Relaxed structures from a DFT study of these cases:
- N on Si's site with added H near the interface of pseudomorphic Si0.75Ge0.25 on Si(001)
- N on Si's site near the interface of pseudomorphic Si0.75Ge0.25 on Si(001)

They can include metastable forms and reference structures, such as a clean host or a free molecule. Learned potentials proposed many of the starting structures, and made any amorphous part.

A periodic cell (Ge30HNSi209, charge +2), relaxed in r2SCAN:
241
Lattice="12.174 0 0 0 12.174 0 0 0 32.9198" pbc="T T T"
Si 7.918 0.598 0.696
Si 11.563 1.857 0.698
Si 3.041 3.032 0.715
Si 6.681 4.287 0.694
Ge 10.345 5.476 0.72
Si 1.832 6.69 0.716
Si 5.47 7.929 0.712
Ge 9.122 9.137 0.72
Ge 0.629 10.313 0.696
Si 4.267 11.57 0.723
Ge 0.016 0.031 2.093
Si 3.655 1.219 2.095
Ge 7.31 2.443 2.089
Si 10.969 3.635 2.115
Si 2.412 4.851 2.063
Si 6.109 6.111 2.058
Si 9.757 7.312 2.124
Si 1.237 8.489 2.116
Si 4.86 9.744 2.095
Si 8.482 10.981 2.101
Ge 4.252 5.501 3.44
Si 7.917 6.71 3.439
Si 1.855 0.62 3.486
Si 5.47 1.802 3.47
Si 9.161 3.028 3.485
Si 0.611 4.276 3.463
Si 11.588 7.897 3.482
Si 3.046 9.151 3.48
Si 6.674 10.362 3.47
Ge 10.32 11.571 3.513
Si 3.615 7.324 4.842
Si 7.304 8.521 4.788
Si 11.002 9.713 4.844
Si 2.471 10.992 4.847
Si 6.089 0.01 4.857
Si 9.725 1.245 4.911
Ge 1.199 2.446 4.893
Ge 4.867 3.632 4.882
Ge 8.533 4.879 4.859
Si 0.022 6.079 4.856
Si 7.884 0.655 6.241
Si 10.4 5.451 6.239
Si 1.835 6.684 6.234
Ge 5.489 7.887 6.197
Ge 9.148 9.083 6.193
Si 4.263 11.646 6.229
Si 11.521 1.84 6.305
Si 3.032 3.054 6.295
Si 6.705 4.254 6.268
Ge 0.646 10.362 6.26
Si 7.298 2.453 7.65
Si 2.425 4.878 7.632
Si 6.071 6.059 7.623
Si 9.776 7.252 7.584
Si 1.258 8.485 7.623
Ge 4.872 9.782 7.587
Ge 8.574 10.978 7.613
Si 0.011 0.035 7.656
Si 3.668 1.26 7.666
Si 10.928 3.67 7.683
Si 7.948 6.618 8.915
Si 1.843 0.627 9.009
Si 5.493 1.903 9.046
Si 0.611 4.263 9.011
Si 4.264 5.43 8.999
Ge 11.576 7.923 9.008
Si 6.672 10.436 8.969
Si 10.383 11.607 9.04
Si 9.07 3.076 9.063
Ge 3.068 9.127 9.066
Ge 7.633 8.627 10.134
Ge 6.117 0.056 10.412
Si 9.727 1.247 10.388
Si 1.25 2.447 10.369
Si 0.021 6.074 10.382
Si 10.999 9.79 10.402
Si 2.393 10.976 10.393
Si 4.871 3.71 10.473
Si 8.421 4.919 10.461
Ge 3.695 7.193 10.489
H 6.672 7.77 11.397
Ge 10.326 5.52 11.743
Si 7.933 0.716 11.797
Ge 11.593 1.805 11.759
Si 3.046 3.008 11.771
Si 1.789 6.645 11.808
Si 9.195 9.234 11.803
Si 0.627 10.341 11.79
Ge 4.25 11.495 11.771
Si 6.587 4.486 11.967
Si 5.385 7.477 12.211
Si 2.532 4.857 13.14
Si 9.564 7.313 13.109
Si 1.178 8.49 13.134
Si 3.633 1.182 13.161
Si 7.303 2.553 13.176
Ge 10.996 3.68 13.185
N 6.023 6.013 13.24
Si 8.494 11.035 13.164
Si 0.004 12.135 13.17
Ge 4.874 9.609 13.256
Si 4.466 5.505 14.405
Si 7.641 6.61 14.373
Si 1.825 0.563 14.523
Ge 5.482 1.81 14.539
Si 9.125 3.076 14.549
Si 0.706 4.271 14.536
Ge 11.455 7.918 14.514
Si 10.342 11.558 14.522
Si 2.956 9.085 14.579
Si 6.721 10.35 14.568
Si 8.438 4.891 15.846
Si 7.249 8.463 15.848
Ge 9.716 1.216 15.917
Ge 1.232 2.412 15.915
Si 4.912 3.696 15.882
Ge 0.001 6.067 15.918
Si 3.703 7.268 15.854
Si 10.915 9.762 15.919
Si 2.409 10.938 15.915
Si 6.077 12.141 15.938
Si 10.28 5.483 17.246
Si 9.098 9.076 17.235
Si 7.877 0.583 17.305
Si 11.554 1.826 17.309
Si 3.079 3.084 17.262
Si 6.695 4.261 17.288
Si 1.877 6.675 17.262
Si 5.462 7.917 17.274
Si 0.584 10.345 17.273
Si 4.237 11.551 17.274
Si 3.664 1.232 18.616
Si 7.293 2.425 18.648
Si 10.912 3.659 18.624
Si 2.434 4.867 18.649
Si 6.078 6.09 18.638
Si 9.727 7.295 18.633
Si 1.236 8.515 18.612
Si 4.854 9.737 18.643
Si 8.492 10.911 18.622
Si 12.161 12.165 18.646
Si 1.825 0.621 19.982
Si 5.469 1.823 20.008
Si 9.115 3.033 20.008
Si 0.582 4.267 19.981
Si 4.257 5.48 20.009
Si 7.904 6.692 20.003
Si 11.574 7.898 19.975
Si 3.034 9.131 20.003
Si 6.681 10.334 20.006
Si 10.328 11.536 19.984
Si 1.199 2.438 21.345
Si 10.958 9.723 21.347
Si 9.725 1.196 21.352
Si 4.861 3.651 21.366
Si 8.51 4.864 21.364
Si 12.167 6.085 21.357
Si 3.645 7.306 21.366
Si 7.296 8.514 21.369
Si 2.433 10.967 21.352
Si 6.081 12.168 21.363
Si 7.905 0.6 22.725
Si 11.553 1.815 22.711
Si 3.026 3.045 22.715
Si 6.687 4.256 22.728
Si 10.34 5.474 22.719
Si 1.817 6.694 22.722
Si 5.471 7.909 22.729
Si 9.131 9.122 22.718
Si 0.605 10.35 22.712
Si 4.254 11.564 22.723
Si 3.641 1.219 24.079
Si 7.299 2.429 24.085
Si 10.948 3.644 24.077
Si 2.425 4.868 24.084
Si 6.08 6.083 24.089
Si 9.735 7.298 24.084
Si 1.212 8.524 24.079
Si 4.864 9.739 24.086
Si 8.521 10.949 24.083
Si 12.167 12.171 24.08
Si 1.819 0.609 25.443
Si 5.469 1.824 25.442
Si 9.125 3.039 25.445
Si 0.6 4.257 25.443
Si 4.253 5.475 25.446
Si 7.909 6.691 25.447
Si 11.561 7.913 25.444
Si 3.037 9.131 25.444
Si 6.692 10.344 25.445
Si 10.344 11.564 25.446
Si 9.736 1.217 26.811
Si 1.213 2.435 26.808
Si 4.865 3.649 26.806
Si 8.517 4.864 26.808
Si 12.168 6.086 26.806
Si 3.646 7.304 26.804
Si 7.303 8.519 26.807
Si 10.953 9.738 26.808
Si 2.431 10.958 26.805
Si 6.081 12.172 26.805
Si 7.906 0.608 28.168
Si 11.564 1.829 28.173
Si 3.041 3.043 28.169
Si 6.689 4.256 28.17
Si 10.342 5.474 28.169
Si 1.823 6.696 28.167
Si 5.475 7.909 28.163
Si 9.127 9.132 28.171
Si 0.607 10.348 28.168
Si 4.256 11.565 28.169
Si 0.003 0.001 29.53
Si 3.651 1.22 29.535
Si 7.298 2.431 29.534
Si 10.956 3.654 29.539
Si 2.435 4.872 29.529
Si 6.077 6.084 29.529
Si 9.732 7.301 29.528
Si 1.218 8.524 29.53
Si 4.87 9.735 29.524
Si 8.518 10.96 29.533
Si 1.826 0.61 30.896
Si 5.475 1.826 30.904
Si 9.124 3.04 30.894
Si 0.615 4.266 30.895
Si 4.255 5.48 30.9
Si 7.901 6.697 30.887
Si 11.562 7.909 30.882
Si 3.052 9.126 30.891
Si 6.689 10.351 30.892
Si 10.349 11.574 30.889
Si 8.496 4.867 32.242
Si 7.276 8.518 32.247
Si 10.953 9.738 32.226
Si 2.473 10.962 32.245
Si 9.742 1.22 32.264
Si 1.22 2.439 32.259
Si 4.858 3.653 32.266
Si 0.021 6.099 32.252
Si 3.651 7.306 32.27
Si 6.086 12.172 32.266

A periodic cell (Ge30HNSi209, charge +2), relaxed in r2SCAN:
241
Lattice="12.174 0 0 0 12.174 0 0 0 32.9198" pbc="T T T"
Si 7.923 0.587 0.695
Si 11.569 1.845 0.698
Si 3.043 3.023 0.716
Si 6.685 4.275 0.695
Ge 10.346 5.462 0.722
Si 1.833 6.676 0.71
Si 5.474 7.914 0.706
Ge 9.127 9.123 0.715
Ge 0.635 10.299 0.69
Si 4.277 11.555 0.714
Ge 0.018 0.015 2.092
Si 3.667 1.202 2.083
Ge 7.31 2.432 2.093
Si 10.967 3.621 2.119
Si 2.405 4.843 2.067
Si 6.107 6.099 2.062
Si 9.753 7.301 2.127
Si 1.231 8.473 2.112
Si 4.86 9.727 2.088
Si 8.482 10.965 2.098
Ge 4.254 5.477 3.442
Si 7.918 6.69 3.444
Si 1.878 0.584 3.468
Si 5.475 1.776 3.471
Si 9.166 3 3.491
Si 0.608 4.261 3.469
Si 11.588 7.877 3.484
Si 3.05 9.113 3.467
Si 6.679 10.329 3.462
Ge 10.327 11.539 3.506
Si 3.616 7.3 4.848
Si 7.3 8.5 4.802
Si 2.471 10.947 4.832
Si 6.09 12.149 4.849
Si 9.723 1.209 4.911
Ge 1.222 2.414 4.863
Ge 4.869 3.609 4.884
Ge 8.536 4.859 4.862
Si 0.008 6.067 4.871
Si 10.991 9.688 4.856
Si 7.892 0.58 6.241
Si 1.835 6.66 6.238
Ge 5.489 7.851 6.21
Ge 9.144 9.054 6.213
Si 4.271 11.567 6.208
Si 11.559 1.786 6.259
Si 3.036 3.023 6.291
Si 6.713 4.225 6.265
Si 10.387 5.443 6.26
Ge 0.654 10.325 6.256
Si 3.649 1.183 7.611
Si 7.313 2.405 7.614
Si 10.989 3.619 7.62
Si 2.435 4.86 7.638
Si 6.087 6.027 7.636
Si 9.723 7.232 7.635
Si 1.251 8.46 7.635
Ge 4.886 9.743 7.622
Si 0.011 0 7.65
Ge 8.523 10.918 7.668
Si 5.489 1.776 8.947
Si 1.845 0.597 9.004
Si 9.167 2.967 8.951
Si 0.621 4.242 9.009
Si 4.278 5.409 9.002
Si 7.91 6.611 8.991
Ge 11.566 7.89 9.01
Si 10.389 11.541 9.026
Ge 3.07 9.081 9.08
Si 6.692 10.255 9.067
Si 4.866 3.572 10.337
Si 8.528 4.782 10.304
Si 9.749 1.189 10.369
Si 1.267 2.436 10.37
Si 0.016 6.056 10.395
Si 10.958 9.739 10.417
Si 2.384 10.952 10.395
Ge 6.117 12.155 10.384
Ge 3.725 7.182 10.526
Ge 7.285 8.39 10.498
Si 6.758 4.042 11.563
Ge 11.602 1.794 11.749
Ge 10.304 5.488 11.734
Si 7.966 0.583 11.766
Si 3.072 3.045 11.759
Si 1.791 6.666 11.805
Si 9.139 9.149 11.78
Si 0.6 10.332 11.781
Ge 4.225 11.559 11.772
Si 5.523 7.755 12.07
H 6.237 5.63 12.899
Si 7.351 2.429 13.1
Si 2.577 4.915 13.137
Si 9.558 7.297 13.127
Si 1.174 8.507 13.141
Si 3.625 1.238 13.156
Ge 11.013 3.678 13.177
Ge 4.844 9.714 13.24
Si 8.52 10.956 13.164
Si 0.006 12.136 13.167
N 5.96 6.46 13.499
Si 1.826 0.596 14.518
Ge 5.495 1.872 14.509
Si 9.114 3.098 14.511
Si 0.735 4.299 14.516
Si 4.431 5.689 14.48
Si 7.641 6.77 14.48
Ge 11.451 7.923 14.509
Si 10.343 11.569 14.52
Si 2.951 9.139 14.575
Si 6.706 10.409 14.57
Si 4.929 3.785 15.845
Si 8.416 4.929 15.825
Si 6.073 0.035 15.932
Ge 9.713 1.251 15.902
Ge 1.237 2.447 15.909
Ge 0.006 6.085 15.914
Si 3.649 7.364 15.926
Si 7.262 8.583 15.928
Si 10.922 9.781 15.921
Si 2.407 10.983 15.918
Si 3.102 3.13 17.234
Si 10.27 5.502 17.224
Si 7.881 0.626 17.303
Si 11.555 1.861 17.298
Si 6.697 4.297 17.288
Si 1.845 6.721 17.298
Si 5.459 7.973 17.303
Si 9.115 9.149 17.278
Si 0.584 10.379 17.275
Si 4.242 11.595 17.271
Si 12.159 0.031 18.643
Si 3.666 1.279 18.607
Si 7.293 2.464 18.648
Si 10.909 3.692 18.618
Si 2.438 4.897 18.644
Si 6.077 6.129 18.642
Si 9.727 7.322 18.627
Si 1.217 8.559 18.636
Si 8.503 10.974 18.648
Si 4.851 9.791 18.661
Si 1.829 0.658 19.974
Si 5.472 1.856 20.007
Si 9.118 3.066 20.008
Si 0.585 4.294 19.974
Si 4.259 5.509 20.009
Si 7.908 6.724 20.003
Si 11.561 7.93 19.986
Si 3.031 9.167 20.012
Si 6.686 10.375 20.017
Si 10.337 11.586 20.002
Si 1.198 2.468 21.344
Si 6.08 0.03 21.369
Si 9.729 1.238 21.364
Si 4.862 3.681 21.367
Si 8.511 4.895 21.364
Si 12.169 6.112 21.354
Si 3.645 7.336 21.366
Si 7.297 8.546 21.369
Si 10.95 9.757 21.354
Si 2.429 11.005 21.354
Si 7.909 0.631 22.729
Si 11.56 1.847 22.718
Si 3.028 3.07 22.714
Si 6.691 4.282 22.728
Si 10.346 5.499 22.718
Si 1.821 6.718 22.721
Si 5.474 7.934 22.728
Si 9.13 9.15 22.724
Si 0.605 10.377 22.712
Si 4.255 11.592 22.725
Si 12.166 0.022 24.082
Si 3.64 1.245 24.08
Si 7.299 2.455 24.088
Si 10.951 3.672 24.082
Si 2.426 4.891 24.083
Si 6.081 6.107 24.088
Si 9.736 7.322 24.083
Si 1.212 8.549 24.077
Si 4.863 9.763 24.084
Si 8.518 10.976 24.086
Si 1.821 0.626 25.444
Si 5.471 1.843 25.443
Si 9.13 3.058 25.446
Si 0.605 4.278 25.446
Si 4.257 5.492 25.445
Si 7.914 6.709 25.446
Si 11.565 7.931 25.442
Si 3.04 9.148 25.443
Si 6.693 10.362 25.445
Si 10.346 11.583 25.448
Si 6.079 0.015 26.805
Si 9.735 1.234 26.811
Si 1.212 2.452 26.808
Si 4.864 3.666 26.806
Si 8.517 4.881 26.808
Si 12.17 6.103 26.806
Si 3.647 7.319 26.802
Si 7.303 8.535 26.805
Si 10.953 9.754 26.806
Si 2.43 10.974 26.805
Si 7.908 0.618 28.167
Si 11.567 1.838 28.172
Si 3.045 3.052 28.169
Si 6.693 4.266 28.169
Si 10.347 5.484 28.168
Si 1.827 6.706 28.166
Si 5.479 7.918 28.161
Si 9.131 9.141 28.168
Si 0.61 10.357 28.166
Si 4.259 11.574 28.169
Si 0.002 0.009 29.529
Si 3.651 1.228 29.534
Si 7.297 2.439 29.534
Si 10.954 3.662 29.538
Si 2.434 4.88 29.528
Si 6.077 6.091 29.527
Si 9.731 7.309 29.525
Si 1.218 8.531 29.529
Si 4.871 9.742 29.521
Si 8.519 10.967 29.529
Si 1.831 0.609 30.894
Si 5.478 1.826 30.904
Si 9.128 3.039 30.895
Si 0.618 4.264 30.894
Si 4.259 5.479 30.898
Si 7.905 6.696 30.884
Si 11.565 7.907 30.879
Si 3.056 9.125 30.887
Si 6.695 10.349 30.887
Si 10.353 11.574 30.886
Si 8.494 4.866 32.243
Si 7.275 8.515 32.243
Si 10.953 9.735 32.223
Si 2.474 10.959 32.241
Si 9.743 1.218 32.264
Si 1.22 2.437 32.259
Si 4.856 3.653 32.268
Si 0.015 6.096 32.251
Si 3.648 7.303 32.266
Si 6.091 12.168 32.261

A periodic cell (Ge30HNSi209, charge +1, net moment 1 μB), relaxed in r2SCAN:
241
Lattice="12.174 0 0 0 12.174 0 0 0 32.9198" pbc="T T T"
Si 7.925 0.581 0.702
Si 11.571 1.839 0.705
Si 3.045 3.017 0.721
Si 6.687 4.269 0.701
Ge 10.349 5.457 0.728
Si 1.834 6.668 0.712
Si 5.476 7.907 0.71
Ge 9.13 9.117 0.72
Ge 0.637 10.294 0.697
Si 4.279 11.547 0.718
Ge 0.023 0.009 2.098
Si 3.671 1.195 2.087
Ge 7.314 2.425 2.099
Si 10.97 3.614 2.126
Si 2.41 4.837 2.071
Si 6.11 6.092 2.066
Si 9.756 7.294 2.132
Si 1.232 8.461 2.112
Si 4.863 9.718 2.091
Si 8.486 10.956 2.102
Ge 4.258 5.47 3.449
Si 7.921 6.684 3.45
Si 1.883 0.579 3.474
Si 5.479 1.767 3.478
Si 9.168 2.993 3.5
Si 0.612 4.256 3.475
Si 11.592 7.872 3.491
Si 3.049 9.1 3.466
Si 6.681 10.32 3.466
Ge 10.331 11.531 3.513
Si 7.304 8.49 4.807
Si 2.472 10.929 4.827
Si 9.726 1.195 4.915
Ge 1.232 2.409 4.868
Ge 4.875 3.601 4.89
Ge 8.54 4.853 4.868
Si 0.013 6.061 4.878
Si 3.621 7.292 4.854
Si 10.997 9.679 4.865
Si 6.094 12.135 4.85
Si 7.894 0.563 6.246
Si 1.841 6.655 6.248
Ge 5.494 7.844 6.221
Ge 9.147 9.047 6.222
Si 4.267 11.549 6.203
Si 11.567 1.779 6.256
Si 3.042 3.022 6.303
Si 6.718 4.218 6.273
Si 10.39 5.439 6.269
Ge 0.662 10.318 6.267
Si 3.647 1.159 7.595
Si 7.317 2.385 7.605
Si 11.002 3.606 7.612
Si 6.092 6.018 7.646
Si 9.724 7.227 7.646
Ge 4.89 9.734 7.631
Si 2.445 4.861 7.655
Si 1.263 8.454 7.651
Ge 8.519 10.899 7.68
Si 0.014 12.168 7.654
Si 5.481 1.746 8.923
Si 9.181 2.951 8.935
Si 1.846 0.597 9.007
Si 0.62 4.243 9.016
Si 4.287 5.409 9.026
Si 7.911 6.605 9.009
Ge 11.57 7.888 9.019
Si 10.391 11.533 9.031
Ge 3.085 9.068 9.104
Si 6.693 10.227 9.093
Si 4.867 3.524 10.296
Si 8.561 4.75 10.267
Si 9.755 1.177 10.365
Si 1.276 2.442 10.377
Si 0.013 6.056 10.406
Si 10.956 9.733 10.423
Si 2.385 10.955 10.399
Ge 6.122 12.142 10.379
Ge 7.259 8.358 10.541
Ge 3.763 7.184 10.575
Si 6.767 4.025 11.537
Ge 11.603 1.798 11.748
Ge 10.29 5.491 11.738
Si 7.973 0.57 11.771
Si 3.083 3.07 11.76
Si 1.793 6.671 11.808
Si 9.137 9.137 11.786
Si 0.599 10.336 11.785
Ge 4.222 11.585 11.774
Si 5.534 7.728 12.199
H 6.378 5.21 12.316
Si 7.371 2.399 13.089
Si 9.509 7.285 13.139
Si 1.165 8.511 13.147
Si 3.625 1.263 13.155
Ge 11.022 3.688 13.177
Si 2.619 4.948 13.15
Ge 4.831 9.749 13.236
Si 8.517 10.944 13.161
Si 0.005 12.144 13.168
N 5.884 6.683 13.654
Si 7.526 6.794 14.448
Si 1.826 0.613 14.517
Ge 5.501 1.897 14.505
Si 9.109 3.12 14.504
Si 0.753 4.321 14.507
Si 4.508 5.782 14.45
Ge 11.424 7.927 14.501
Si 10.336 11.581 14.516
Si 2.947 9.151 14.581
Si 6.697 10.42 14.576
Si 4.932 3.834 15.813
Si 8.385 4.967 15.793
Si 6.072 0.057 15.929
Ge 9.706 1.27 15.895
Ge 1.235 2.468 15.905
Ge 12.171 6.099 15.91
Si 3.628 7.373 15.94
Si 7.27 8.599 15.937
Si 10.915 9.793 15.918
Si 2.401 10.998 15.917
Si 3.112 3.156 17.215
Si 10.247 5.517 17.203
Si 7.879 0.643 17.304
Si 11.551 1.876 17.291
Si 6.693 4.308 17.278
Si 1.827 6.741 17.304
Si 5.452 7.99 17.298
Si 9.112 9.171 17.285
Si 0.578 10.393 17.272
Si 4.241 11.609 17.268
Si 12.153 0.046 18.639
Si 3.664 1.301 18.595
Si 7.287 2.481 18.645
Si 10.895 3.711 18.605
Si 2.431 4.91 18.637
Si 6.071 6.141 18.633
Si 9.721 7.334 18.621
Si 1.204 8.576 18.64
Si 4.847 9.804 18.66
Si 8.5 10.993 18.652
Si 1.829 0.671 19.965
Si 5.469 1.866 20.002
Si 9.114 3.077 20.004
Si 0.577 4.303 19.964
Si 4.255 5.519 20.002
Si 7.902 6.732 19.996
Si 11.551 7.941 19.987
Si 3.026 9.179 20.009
Si 6.682 10.387 20.017
Si 10.335 11.6 20.004
Si 1.191 2.478 21.338
Si 2.424 11.017 21.35
Si 6.075 0.042 21.369
Si 9.724 1.251 21.365
Si 4.856 3.691 21.363
Si 8.506 4.905 21.361
Si 12.164 6.119 21.35
Si 3.64 7.345 21.362
Si 7.293 8.554 21.366
Si 10.943 9.768 21.355
Si 7.905 0.638 22.729
Si 11.558 1.853 22.718
Si 3.023 3.076 22.71
Si 6.687 4.288 22.725
Si 10.342 5.504 22.717
Si 1.817 6.723 22.718
Si 5.47 7.94 22.725
Si 9.124 9.156 22.724
Si 0.601 10.384 22.71
Si 4.25 11.599 22.724
Si 12.162 0.027 24.082
Si 3.635 1.25 24.079
Si 7.295 2.462 24.088
Si 10.948 3.678 24.082
Si 2.423 4.897 24.081
Si 6.077 6.112 24.087
Si 9.733 7.327 24.083
Si 1.209 8.553 24.075
Si 4.859 9.768 24.083
Si 8.513 10.982 24.087
Si 1.818 0.628 25.445
Si 5.468 1.845 25.443
Si 9.127 3.06 25.447
Si 0.603 4.28 25.446
Si 4.254 5.494 25.445
Si 7.911 6.711 25.446
Si 11.563 7.934 25.442
Si 3.037 9.149 25.442
Si 6.689 10.365 25.446
Si 10.342 11.584 25.448
Si 6.076 0.017 26.806
Si 9.733 1.235 26.812
Si 1.211 2.453 26.809
Si 4.862 3.667 26.808
Si 8.515 4.883 26.81
Si 12.168 6.105 26.808
Si 3.645 7.321 26.803
Si 7.301 8.536 26.806
Si 10.952 9.756 26.808
Si 2.429 10.974 26.806
Si 7.906 0.617 28.169
Si 11.565 1.836 28.174
Si 3.043 3.051 28.171
Si 6.692 4.264 28.171
Si 10.346 5.483 28.17
Si 1.826 6.704 28.168
Si 5.478 7.916 28.163
Si 9.129 9.139 28.17
Si 0.609 10.356 28.169
Si 4.256 11.573 28.171
Si 0.003 0.007 29.532
Si 3.651 1.225 29.538
Si 7.297 2.437 29.537
Si 10.954 3.659 29.541
Si 2.434 4.877 29.531
Si 6.077 6.089 29.53
Si 9.731 7.307 29.528
Si 1.218 8.529 29.531
Si 4.871 9.74 29.524
Si 8.519 10.965 29.532
Si 1.83 0.606 30.899
Si 5.478 1.822 30.908
Si 9.128 3.036 30.899
Si 0.618 4.259 30.896
Si 4.259 5.474 30.902
Si 7.906 6.691 30.888
Si 11.566 7.903 30.884
Si 3.056 9.121 30.891
Si 6.695 10.345 30.891
Si 10.353 11.57 30.89
Si 8.496 4.861 32.248
Si 7.278 8.509 32.247
Si 10.955 9.731 32.227
Si 2.475 10.954 32.245
Si 9.745 1.213 32.269
Si 1.222 2.432 32.264
Si 4.858 3.648 32.272
Si 0.016 6.088 32.253
Si 3.65 7.297 32.269
Si 6.093 12.164 32.266
